DFT results

Ca₂Mg(CO₃)₃ (Pnma); r²SCAN; calculated band gap: 5.7 eV
Be6SnTe8 (P-42m); r²SCAN+rVV10; average volume per atom: 25 Å^3/atom
TiNbO₃N (P2₁); r²SCAN; modulus of rigidity (G): 85 GPa; Young's modulus (Y): 226 GPa
Mg4Ta2WO12 (R-3); r²SCAN; average volume per atom: 11 Å^3/atom
Ba₁₃GeO₁₄ (P2₁/m), gap: HSE06, wavelength: 589, thickness: 500; an independent-particle absorption spectrum (r²SCAN, shifted to HSE06's gap); calculated optical absorption edge minus bandgap: 0.00 eV; 589 nm refractive index: 2.04; birefringence value (Δn) at λ = 589 nm: 0.125
Cr₂ZrVO₆ (R3); HSE; calculated band gap: 2.3 eV
Cs₄BiSb₃ (P2₁); r²SCAN; calculated direct band gap: 0.75 eV
Zn₂BeO₃ (Imm2); r²SCAN with independent particles and HSE06's gap, where absorption reaches 1 per μm; E(α = 1 μm⁻¹): 3.64 eV